Computed values

When an oxygen interstitial in o-hafnium(IV) oxide (#29) (charge -1, spin 1/2, about C1 symmetry, nucleus: O with 3 Hf at 2.05 to 2.14 Å, 2.48 Å from the atom with the most spin) is calculated with r2SCAN on HSE06 geometries (remark: this charge is never the stable one; the electron may be partly the host's own; in a test radical the isotropic part was over 25% off the all-electron value), the isotropic hyperfine interaction with the oxygen-17 nucleus is -7.74 MHz and the b(¹⁷O) in A∥ = a + 2b is -6.23 MHz.

When C on Si's site next to interstitial Cu in alpha-quartz SiO2 (P3221) (charge 0, spin 1/2, about C2 symmetry, nucleus: O with 1 C at 1.28 Å and 1 Si at 1.67 Å, 2.82 Å from the atom with the most spin, mean of 2 alike) is calculated with r2SCAN on HSE06 geometries (remark: in a test radical the isotropic part was over 25% off the all-electron value), the isotropic hyperfine interaction with the oxygen-17 nucleus is -16.9 MHz and the b(¹⁷O) in A∥ = a + 2b is -7.32 MHz.